Calculated properties

crystal  space group  case  functional  remark  result
α-Al2O3  R-3c  W on Al's site, net spin 1 μB at charge -2 and 0 μB at charge -3  DFT-r2SCAN  one charge is never the lowest (negative U); one vibration describes it poorly; a lower state was found; such barriers missed their lab check, and real ones can be far lower  electron capture barrier E_b (classical, CCD, initial charge state q = -2) 0.36 eV; Marcus-theory energy barrier to electron capture, initial charge -2 0.22 eV
H-terminated Si(110) (one H per top Si atom) with 2.4 H per nm² replaced by I  -  1.25 nm² slab cell  r2SCAN+rVV10  this method missed its lab check on level shifts  valence-band maximum (VBM) of the upper half-slab on the absolute vacuum scale -5.23 eV; CBM of the slab's upper half vs. vacuum -4.00 eV
the aqueous cleavage of the Hf-N bond of HfF3-NH2 (a cluster model of the oxidised surface of a nitride of Hf) by F⁻  -  3 further explicit waters, etchant at 1 mol/L, a path on which the metal first binds the new group  LC-ωPBE-D3(BJ)/SMD//B3LYP-D4  this method missed its lab check; the change with temperature is unreliable; the metal has fewer neighbors than in many solids, so may react far more easily than its film; the metal may hold too few waters; ωB97M-V's barriers on metals are below measured ones  log10(k_Eyring/s⁻¹) per bond at 80 °C with 1 mol/L etchant 4.4
pristine AlN(10-10)  -  surface Al atom (bonded to 3 N, and to C of the adsorbate; 0.2 Å above the adsorbate-free surface's top heavy atom) beside reacted GaEt3 (split into C4H10Ga (on Al and N) and C2H5 (on Al)), adsorbed at an areal density of 1.08/nm²  r2SCAN on r2SCAN+rVV10 geometries  other products may be lower  ground-state Bader charge of Al 2.37 e; Bader charge on Al in the core-hole state, including the charge of the hole 2.56 e
pyridine adsorbed on bare tetragonal SrTiO3(001), SrO-ended  -  non-dissociative adsorption, θ = 0.83 nm⁻²  RPBE-D3//r2SCAN+rVV10  the real surface's reconstruction is left out  adsorption energy, negative when adsorption is favourable -0.66 eV
gaseous GeCl3(OH)  -  name: trichloro(hydroxy)germane  G0W0@ωB97X-D3(BJ)//ωB97X-D3(BJ)  -  binding energy of occupied level 7 counted down from the HOMO, degenerate levels counted once 14.9 eV; binding energy of occupied level 8 counted down from the HOMO, degenerate levels counted once 15.0 eV; binding energy of occupied level 9 counted down from the HOMO, degenerate levels counted once 17.0 eV; binding energy of occupied level 10 counted down from the HOMO, degenerate levels counted once 19.4 eV
the gas-phase ligand exchange Rh(hfac)(CO)2 + BH3 → RhH(CO)2 + BH2OC(CF3)(CHC(CF3)(O))  -  hfac: hexafluoroacetylacetonate  r2SCAN-D4//ωB97X-D3(BJ)  not checked against measurements  enthalpy change from reactants to products at 298 K 14.8 kJ mol⁻¹
a-In–Ga–Zn–O with cation ratio In:Ga:Zn = 3:1:1  -  In atom (bonded to 6 O; 3.47 Å from the defect) at interstitial H (charge -1; as a hydroxyl; nearest metals Zn at 2.5 Å, In at 2.6 Å, In at 2.6 Å, Ga at 2.6 Å and In at 2.9 Å)  LAK on r2SCAN geometries  such values missed their lab check, which had only other elements; a learned potential made the glass; metals trap two of the electrons, and in HSE06 such forms are almost never as stable as charge +1; includes a lasting rearrangement of the glass  ¹¹⁵In nuclear quadrupole coupling constant (C_Q) 221 MHz
reaction SiH2Cl2* → SiH2Cl* + Cl* on Si-terminated PtSi(011) (axes b < a < c) precovered with 6.3 Cl per nm²  -  slab cell with a surface area of 1.58 nm²  r2SCAN+rVV10//rev-vdW-DF2  the same calculation in rev-vdW-DF2 missed its lab check on clean surfaces' barriers; the surface itself rearranges; the barrier may be too high, as the path starts above the reactants' lowest state; the layer rearranges into a higher form than its reference, and a lower one may exist  E_a from the adsorbed reactant 2.38 eV
Si2H6 adsorbed on the CH2CHCH2-precovered (1.7 nm⁻²), Ni/Si-terminated NiSi(111) surface  -  slab cell with a surface area of 1.16 nm²  RPBE//rev-vdW-DF2  the same calculation in rev-vdW-DF2 missed its lab check on clean surfaces; an adsorbed state may be short-lived; it may split as it lands; it binds differently on the clean surface  adsorption energy penalty vs. the clean surface (positive = weaker binding) -0.12 eV
surface reaction H2O(ads) + Cl(ads) → HCl(ads) + OH(ads) on Al/Ru-terminated RuAl(110)  -  -  rev-vdW-DF2  not checked against measurements  reaction energy E_rxn, non-interacting separate adsorbates 0.74 eV
gaseous MnCp(CO)(SMe2)⁻  -  in loosely held pieces, anion of: carbonyl(cyclopentadienyl)(dimethyl sulfide)manganese  ωB97M-V//ωB97X-D3(BJ)  a ground state's spin is unsure; spin-contaminated  ground-state 2S + 1 value 4
SiO2(101) (α-cristobalite, 4.9 single silanols/nm²)  -  reaction O-SiH2(NMe2)* + NH3 → O-SiH2(NH2)* + HNMe2 (co-reactant's ligand exchange; following O-H* + SiH2(NMe2)2 → O-SiH2(NMe2)* + HNMe2; the grafted Si is bonded to one O of the surface), A_cell = 1.63 nm²  rev-vdW-DF2//r2SCAN+rVV10  r2SCAN+rVV10 missed its lab check on barriers; a higher saddle may lie on the way  reaction barrier with respect to the adsorbed initial state 0.72 eV; ΔE_TS (vs. separated reactants) 0.09 eV; E_a,rev (from adsorbed products) 0.39 eV; effective barrier with desorption included (largest climb from any state to a later one along the reaction path) 0.78 eV
sandwich of non-crystalline SiO2 between TiN(001) slabs (oxygen content raised by 1.7 atoms per nm²)  -  Si atom (bonded to 4 O at 1.58 to 1.69 Å; bonded to the added O; 2.8 Å into the amorphous SiO2 from the electrode's outer plane) at interstitial O (1.8 Å into the amorphous SiO2 from the electrode's outer plane) in a stack  LAK ΔSCF on r2SCAN geometries  atoms' shifts narrowly missed their lab check; one small model of the interface; the shift's zero is unsure by a few tenths of an eV; the frozen core made Si's shifts 12% too large in test molecules  Si 2p XPS peak shift toward higher binding energy relative to the mean line of defect-free a-SiO2 at 3–5.5 Å from the metal -0.64 eV
isolated Ag adatom on Mo(110) under 3% biaxial compressive strain  -  -  RPBE  not checked against measurements  lowest hopping diffusion barrier 0.131 eV
Mn substituting for one Ru atom in the outermost plane of stepped Ru(10-15)  -  -  rev-vdW-DF2  this method missed its lab check on pure metals  Mn-for-Ru replacement energy relative to a single Mn atom in vacuum and solid Ru -4.33 eV; E_seg (vs. equivalent site 3.9 Å deep, negative when this site is preferred) -0.43 eV